Simulation summary

At the r2SCAN level, sulfur substituting for oxygen neighboring barium substituting for hafnium in monoclinic hafnia (net charge -2, at the O lattice position having 3 Hf atoms 2.04 to 2.14 Å away) shows a mean Bader charge on 3 O atoms at 2.4 Å from the defect centre of -1.32 e, a Bader charge on a single Hf atom at 2.7 Å from the defect centre of 2.52 e, a Bader charge on a single Hf atom at 2.8 Å from the defect centre of 2.52 e, a mean Bader charge on 2 O atoms at 2.9 Å from the defect centre of -1.29 e, a mean Bader charge on 2 O atoms at 3.5 Å from the defect centre of -1.35 e and a Bader charge on a single O atom at 3.6 Å from the defect centre of -1.33 e.